* LaAg2Sn (P6_3/mmc): SOGGA DOS within ~0.2 eV of E_F 0.721 states/eV per atom
* Ba2CuWO6 (I4/mmm), neutral native O interstitial, simulation box of 30 atoms: optPBE-vdW total magnetic moment per cell 3.001 μ_B, maximum site-projected spin moment 0.715 μ_B
* BaRh4Sn6(001) slab (I-42m), 4.8 Å slab: r2SCAN meta-GGA mean nearest-neighbor separation 2.697 Å, film thickness (nucleus to nucleus) 4.066 Å, shortest interatomic contact 2.629 Å
* ZrSc7Si (Fmm2): optB88-vdW DOS within ~0.4 eV of E_F 1.520 states/eV per atom
* MgZnHg4Se6 (Cm): r2SCAN meta-GGA (remark: doubtful: the gap is so narrow that the bands may be inverted) direction-averaged hole mass m_h (harmonic mean) 0.077 mₑ
* Al3InSe4 (Cm): HSE06+D3 excess enthalpy over a mechanical mixture of P63/mmc InSe and P63/mmc AlSe 6.139 meV atom⁻¹
* Mo2STe3 (C2/m): DFT-LDA (remark: doubtful: it includes the strain energy of another functional's geometry) heat of formation -0.46 eV atom⁻¹
* In2SSeTe, freestanding sheet: HISS (remark: doubtful) IP 5.65 eV